Simulation summary

At the r2SCAN level, Sc5Ge2S3 [I4/mmm] shows an enthalpy of formation of -1.6 eV per atom. At the r2SCAN level, Bi2Pt2O7 [Fd-3m] shows an enthalpy of formation of -1.0 eV per atom. According to r2SCANh, Ba4AsTe2Br [I4/mmm] has an enthalpy of formation of -2.0 eV per atom. At the r2SCAN level, LiCaLu31O46 [P1] shows an enthalpy of formation of -3.7 eV per atom. According to r2SCAN, Ni8Zn3Ga3Sn10 [R3m] has an enthalpy of formation of -0.2 eV per atom. According to r2SCAN+rVV10, rhombohedral cesium germanium trichloride has an enthalpy of formation of -1.6 eV per atom. At the r2SCAN+rVV10 level, TlInP2 [P-4m2] shows an enthalpy of formation of -0.1 eV per atom. At the r2SCAN+rVV10 level, Ga3Al5Sb8 [P-4] shows an enthalpy of formation of -0.2 eV per atom. As measured, WO3 (yellow, P21/c) has a formation enthalpy of -200.8 kcal/mol, or -2.177 eV/atom (298 K). At the r2SCAN level, tungsten(VI) oxide (WO3) [P-421m] shows an enthalpy of formation of -2.3 eV per atom. At the r2SCAN level, cesium orthotitanate (Cs4TiO4) [P42/nmc] shows an enthalpy of formation of -2.2 eV per atom. At the r2SCAN level, Ag2Hg2SiSe3S2 [P21] shows an enthalpy of formation of -0.3 eV per atom. According to r2SCAN, Cd4Ta2O9 [Cc] has an enthalpy of formation of -2.1 eV per atom.